LAK on r2SCAN geometries gives an O atom (bonded to 2 Ga and 2 Zn; 2.52 Å from the defect) at interstitial H (charge -1; as H on metal; nearest metals Ga at 1.7 Å, In at 2.3 Å, Ga at 2.5 Å, Ga at 2.6 Å and Zn at 3.1 Å) in amorphous InGaZnO4 (cooled at 270 K/ps) (remark: such values missed their lab check; a learned potential made the glass; usually not the lowest form at this charge) an electric quadrupole coupling constant C_Q of the O-17 nucleus of 3.56 MHz.

RPBE//rev-vdW-DF2 gives CH$_{3}$C(CH$_{2}$)N(ads) → CH$_{3}$C(CH)N(ads) + H(ads) on the Mo(321) surface (remark: not checked against measurements) a reaction energy for separately adsorbed reactants and products of -0.68 eV.

HSE06 predicts that sulfur substituting for nitrogen in beta-N$_{4}$Si$_{3}$ (N site with 3 Si ligands, mean bond length 1.74 Å, net spin moment 0 μB when the charge is -1 and 1 μB when it is -2, metastable geometry at charge -1) (remark: it has rearranged away from the named sites; one charge is never the lowest (negative U); such barriers missed their lab check, and real ones can be far lower) has an E$_{b}$ (Marcus), electron capture, q = -1 of 0.01 eV and a Marcus hole-capture barrier, q = -2 of 2.07 eV.

r2SCAN+rVV10 gives GaN (wurtzite), Sc content 8.33% of cation sites (ε = +1% (biaxial), (0001) film, Ga$_{44}$Sc$_{4}$N$_{48}$ SQS supercell, collective wurtzite-to-wurtzite inversion via the layered-hexagonal geometry) a spontaneous polarisation along c, taken as half the switched charge of 126.3 μC/cm2, a mean displacement of the anion sublattice relative to the cation sublattice of 1.224 Å and a path-averaged effective charge of an anion of -3.01 e.

r2SCAN gives N trapped at a vacancy of Ni in NiSi (Pnma) (N next to 3 Si and 1 Ni) a N vibrational energy ħω (lowest of three modes, frozen host lattice) of 62 meV, a ħω_2 of N in the frozen host (ω$_{1}$ ≤ ω$_{2}$ ≤ ω$_{3}$) of 78 meV and an energy of the highest of the three local vibrational modes of N in a frozen host lattice of 81 meV.

r2SCAN gives an In atom (bonded to 5 O; 2.85 Å from the defect) at interstitial H (charge +1; as a hydroxyl; nearest metals Zn at 2.5 Å, In at 2.6 Å, In at 2.9 Å, In at 3.1 Å and Ga at 3.2 Å) in amorphous In-Ga-Zn oxide (In:Ga:Zn = 4:2:3) (remark: such values missed their lab check, which had only other elements; a learned potential made the glass) a ¹¹⁵In quadrupolar coupling constant C_Q of -98 MHz and an EFG tensor asymmetry of 0.62.

r2SCAN+rVV10 gives the ligand transfer F* + Hacac → acac* + HF, which hands acac to a top Si atom (originally bonded to 3 O and 1 F) on α-cristobalite SiO2(101) with 4.9 F per nm² (1.63 nm² cell) (remark: the product has a lower form) a length of the newly formed O-Si bond in the product of 1.62 Å.

harmonic transition-state theory on r2SCAN+rVV10//rev-vdW-DF2 gives the dissociation of adsorbed CN into C and N adatoms on Rh(111) with 4.0 preadsorbed C atoms per nm² (periodic surface cell of 1.01 square nanometres) (remark: the same calculation in rev-vdW-DF2 missed its lab check on clean surfaces' barriers; the layer rearranges into a higher form than its reference, and a lower one may exist; the slab's lower magnetic state isn't used) a lg(k$_{fwd}$/s⁻¹) at 200 °C of -8.2, a lg(k$_{fwd}$/s⁻¹) at 300 °C of -4.8 and a lg(k$_{fwd}$/s⁻¹) at 400 °C of -2.3.

r2SCAN+rVV10 predicts that a 3-layer stack of InSe in AbbA CaaC AbbA stacking (sites lettered from the bottom, anions in capitals) (remark: not checked against measurements) has a valence band edge vs. the vacuum level above the top surface (at 0.11 of the way along Γ→K) of -5.794 eV, a proportion of the valence-band-edge state localised in layer 1 from the bottom of 26 %, a proportion of the valence-band-edge state localised in layer 2 from the bottom of 48 %, a proportion of the valence-band-edge state localised in layer 3 from the bottom of 26 %, a conduction band edge at Γ with respect to the vacuum level above the slab of -4.497 eV and a wavefunction weight on layer 1 from the bottom at the conduction band edge E$_{c}$ of 31 %.

r2SCAN gives the anti-phase boundary on the (110) plane in InP (F$\bar{4}$3m, #216) (after in-plane rigid-body translation from the ideal structure, free electron concentration 10×10²⁰ cm⁻³) an expansion normal to the fault plane of -0.029 Å.

PBE0-D3(BJ)//ωB97X-D3(BJ) gives the gas-phase dissociation RuOF3 → RuF3 + O (remark: not checked against measurements) a 0 K bond dissociation energy of 3.82 eV.

PBE0-D3(BJ)/SMD//B3LYP-D4 predicts that the aqueous cleavage of the Si-Ge bond of SiH(GeH3)2-GeH3 (a cluster model of SiGe) by HF (3 further explicit waters, etchant at 1 mol/L, associative path) (remark: this method missed its lab check; ωB97M-V's barriers for Ge and SiGe are far above those from measured etch rates) has a largest free energy barrier at 25 °C measured from the reactants or any preceding minimum of 110.5 kJ mol⁻¹ and a log₁₀(k$_{TST}$/s⁻¹) per bond (25 °C, [etchant] = 1 M) of -6.6.

LDA on r2SCAN+rVV10 geometries predicts that a slab model of the orthorhombic Pca21 HfO$_{2}$ (001) surface (free-standing, 2 cation layers) (c is the polar axis, 2 O per 26 Å² exchanged for F on each surface (2 F per O), faces assigned from the as-cleaved polarization) (remark: not checked against measurements; the film left that phase as it relaxed, and what it became depends on the search) has an area-normalized excess energy ΔE/2A (average of both faces, relative to the crystal and free HF and H$_{2}$O at 0 K) of -1.516 J m⁻², an E − E$_{ref}$ (ref.: bulk monoclinic P21/c with isolated HF and H$_{2}$O at 0 K) of -1190.9 meV per cation and a vacuum level of the positively polarized surface relative to the negatively polarized surface of 0.00 eV.

PBEsol predicts that the band of the rock of CH3 bonded to Si (mixed with the antisymmetric Si-C stretch of CH3 bonded to Si; the 3rd highest in wavenumber of 3 such; 3 modes per cell) at the reacting site after the step Si-H* + SiMe3(NMe2) → Si-SiMe3* + HNMe2 on Si(111) slab with a single H atom adsorbed on every top-layer atom (slab model with a cell area of 1.2 nm²) (remark: not checked against measurements; the product may have lower forms) has an out-of-plane IR intensity per cell of 0.0 km/mol.

transition-state theory on r2SCAN+rVV10 predicts that the reaction aniline → C6H6N* + H* (by C-H scission) on clean Ru(10$\bar{1}$0) (0.92 nm² periodic slab, gas held at 10 Pa) (remark: this method missed its lab check on sticking probabilities; r2SCAN+rVV10's magnetism here may be an artefact) has an Arrhenius activation energy of the reaction from the adsorbed state at 250 °C of 0.18 eV, a log10(ν / s⁻¹) of the reaction out of the adsorbed state at 250 °C of 13.1, a lg(k/s⁻¹) for the reaction starting from the adsorbed state, 250 °C of 11.3, a log k$_{b}$ (base 10, backward reaction, s⁻¹) at 250 °C of 6.1 and a log10 of the reaction probability per surface collision at 250 °C of 0.0.

ωB97M-V/SMD//B3LYP-D4 predicts that the first transition state in the aqueous cleavage of the Ga-O bond of Ga(OH)2(H2O)-OZn(OH)(H2O)2 (a cluster model of an oxide of In, Ga, Zn or Sn, such as IGZO or ITO) by HCl (3 further explicit waters, etchant at 1 mol/L, its parts already together, a path on which the metal first binds the new group; at this point: Ga-Cl forms) has a Ga–O(leaving group) Wiberg bond index of 0.55, an IAO net charge q(Ga) of the central atom of 1.29 e, an IAO charge q(O) of the leaving atom of -0.96 e and a Ga-Cl Wiberg bond order (forming bond) of 0.13.

r2SCAN on HSE06 geometries predicts that a defect pair of a vacant oxygen site and nitrogen substituting for oxygen in monoclinic Ga$_{2}$O$_{3}$ (charge +2, spin 1/2, on the O site with 4 Ga at a mean 2.01 Å and the O site with 3 Ga at a mean 1.87 Å, about C1 symmetry, nucleus: Ga with 3 O at 1.84 to 1.87 Å and 1 N at 1.89 Å, 1.89 Å from the atom with the most spin) (remark: the isotropic part lacks core polarization; in a test radical the isotropic part was over 25% off the all-electron value) has a ⁶⁹Ga isotropic hyperfine coupling of -129 MHz and an axial hyperfine coupling constant b of ⁶⁹Ga (with A∥ = a + 2b) of 3.17 MHz.

transition-state theory on r2SCAN+rVV10 gives one HCl molecule in organosilicate glass (SiCOH) with 25% of the bridging O atoms replaced by CH$_{2}$ (Si$_{32}$C$_{16}$O$_{48}$H$_{32}$ supercell) (remark: not checked against measurements; the glass is a bond-switching model; uncertain by an order of magnitude or more; a real film may be far more permeable; in some cells the top is approximate, as no saddle converged, or what the saddle joins is unconfirmed, or the barrier is only a lower bound for its path, or a lower path may be missing) a median log10 gas permeability over 5 cells (mol·m⁻¹·s⁻¹·Pa⁻¹, dilute limit, 200 °C) of -22.2 and a median log10 gas permeability over 5 cells (mol·m⁻¹·s⁻¹·Pa⁻¹, dilute limit, 400 °C) of -20.0.

r2SCAN gives copper substituting for zirconium in HfO$_{4}$Zr (P$\bar{1}$, #2) (alloy with an ordered atomic arrangement) (remark: this charge state isn't settled) a Bader charge of the Cu atom in charge state -1 of 1.45 e.

rev-vdW-DF2 gives the cleavage of adsorbed HCHO into adsorbed HCO and one H adatom on the Si-terminated (021) face of TiSi$_{2}$ in the C49 structure (lattice constants ordered a < c < b) (remark: not checked against measurements; the surface itself rearranges) a reaction energy for separately adsorbed reactants and products of 0.42 eV.

r2SCAN predicts that a Ga atom (bonded to 4 O; 3.08 Å from the defect) at an O vacancy (charge +2; the missing O was bonded to 1 Ga and 3 Zn; nearest metals Zn at 2.0 Å, Zn at 2.5 Å, Zn at 2.7 Å, Ga at 2.8 Å and Ga at 3.1 Å) in amorphous In-Ga-Zn oxide (In:Ga:Zn = 1:3:6) (remark: such values missed their lab check; a learned potential made the glass; includes a lasting rearrangement of the glass) has a ⁷¹Ga QCC (C_Q) of 25.2 MHz and an EFG tensor asymmetry of 0.27.

r2SCAN+rVV10 predicts that H$_{2}$O$_{2}$* on rutile TiO$_{2}$(110) chlorinated with 2.6 on-top and 2.6 bridging Cl per nm² (coverage 0.87 per nm², reacted: split into OH (on Ti) and OH (on Cl), 1 O-O bond opened) (remark: not checked against measurements; depends on the slab's thickness; other products may be lower) has a reactive chemisorption energy, gas-phase reference (negative = exothermic) of -2.13 eV.

scalar-relativistic ωB97M-V predicts that a free pair of neutral sodium and aluminum atoms (lowest electronic state obtained, classical binary collision, repulsive part of the potential only, energy in the centre-of-mass frame) (remark: not checked against measurements) has a diffusion cross-section Q⁽¹⁾ at E = 100 eV of 2.32 Å², a diffusion cross-section Q⁽¹⁾ at E = 300 eV of 1.31 Å², a diffusion cross-section Q⁽¹⁾ at E = 1000 eV of 0.529 Å² and a diffusion cross-section Q⁽¹⁾ at E = 3000 eV of 0.210 Å².

r2SCAN predicts that the Σ3 (771)/(113)[1-10] asymmetric tilt grain boundary in rock-salt TiN has a minimum N-N distance of 2.57 Å, a shortest N-Ti contact of 1.97 Å and a minimum Ti-Ti distance of 2.88 Å.

ωB97M-V//ωB97X-D3(BJ) gives gaseous Ni(CO)3(NCMe) (name: (acetonitrile)tricarbonylnickel) an energy change of the cation on relaxation from the neutral geometry of -0.59 eV.

r2SCAN+rVV10 predicts that an O atom (bonded to H and C) of gaseous 1-dimethylamino-2-methyl-2-propanol (Hdmamp) (free molecule) has a d(O–H) of 0.97 Å and a d(O–C) of 1.43 Å.

harmonic transition-state theory on RPBE//rev-vdW-DF2 predicts that the reaction Si3H8* + F* → SiH3SiH2SiH2* + HF* on Si-terminated Mo3Si(110) has a base-10 logarithm of the per-site forward rate constant in s⁻¹ at 200 °C and unit coverages of -3.6, a base-10 logarithm of the per-site forward rate constant in s⁻¹ at 300 °C and unit coverages of -0.6 and a base-10 logarithm of the per-site forward rate constant in s⁻¹ at 400 °C and unit coverages of 1.5.

r2SCAN gives O_i in a-In-Ga-Zn-O (In:Ga:Zn = 1:1:2) (charge -2, as an oxide ion, with O bonded to Ga at 1.82 Å, Zn at 2.12 Å, In at 2.17 Å) (remark: a learned potential made the glass) a wavenumber of the highest harmonic normal mode of the defect in a frozen host of 615 1/cm and a Bader charge q$_{Bader}$ of that O of -1.30 e.

CCSD(T)//ωB97X-D3(BJ) predicts that the gas-phase EI fragmentation pathway AlH$_{3}$(C$_{2}$H$_{4}$) + e⁻ → AlH$_{2}$(C$_{2}$H$_{4}$) + H⁺ + 2e⁻ (remark: not checked against measurements) has a minimum energy thermochemically required for the reaction at 0 K of 16.50 eV.

r2SCAN predicts that a Zn atom (neighbours O at 1.88, 1.95, 2.00 and 2.02 Å; nearest metal Ga at 2.56 Å; 3.62 Å from the defect) at an O vacancy holding one H (charge 0; as H on metal; the missing O was bonded to 1 Ga and 2 Zn; nearest metals Zn at 1.4 Å, Zn at 2.0 Å, Ga at 2.6 Å, Ga at 3.2 Å and Zn at 3.5 Å) in amorphous Ga-Zn oxide (Ga:Zn = 1:2) (remark: not checked against measurements; a learned potential made the glass; the isotropic part lacks core polarization; this form is never the stable one in HSE06) has an isotropic ⁶⁷Zn hyperfine coupling constant of -7.0 MHz, a principal ⁶⁷Zn HFCC (smallest in magnitude) of -6.8 MHz, a ⁶⁷Zn hyperfine coupling A$_{yy}$ (intermediate-magnitude principal value) of -6.9 MHz and a largest-magnitude ⁶⁷Zn A-tensor principal component of -7.4 MHz.

PBE0-D3(BJ)/SMD//B3LYP-D4 with 12 explicit outer waters predicts that the reaction [Ce(C$_{2}$H$_{3}$O$_{2}$)(H$_{2}$O)$_{7}$]²⁺ + C$_{2}$H$_{3}$O$_{2}$⁻ ⇌ [Ce(C$_{2}$H$_{3}$O$_{2}$)$_{2}$(H$_{2}$O)$_{6}$]⁺ + H$_{2}$O in aqueous solution (ligand, in any protonation state: acetate) (remark: the same calculation in ωB97M-V/SMD missed its lab check; the method's mean absolute error on like measurements is 2.2 log units) has a log stability constant (log₁₀ K) at 25 °C of 4.5.

RPBE//rev-vdW-DF2 predicts that the reaction Ir(cyclo[CCHCHCHCH])(CH2CHCHCH2)* → Ir(CH2CHCHCH2)* + cyclo[CCHCHCHCH]* on Ir(211) has a reaction barrier measured from the adsorbed reactant of 1.21 eV.